Calculated properties

Task: estimate the PBEsol result for randomly distributed substitutional Al on Cu sites in CuAl (space group C2/m) (12.0 per 100 lattice sites, or 24% of the Cu sites).
Answer: density 4.67 g/cm³ and volume change from the perfect crystal with as many sites (uncertain by 0.5 points or more) 6.7 %

Q: What does scalar-relativistic PBE0 give for a neutral In atom interacting with a neutral Cs atom in vacuum (lowest electronic state found, head-on collision, by centre-of-mass energy) (remark: not checked against measurements)?
A: The distance of closest approach (at 1 eV) is 2.537 Å, the distance of closest approach (at 3 eV) is 2.289 Å, the distance of closest approach (at 10 eV) is 1.947 Å, the distance of closest approach (at 30 eV) is 1.618 Å, the distance of closest approach (at 100 eV) is 1.276 Å and the distance of closest approach (at 300 eV) is 1.006 Å.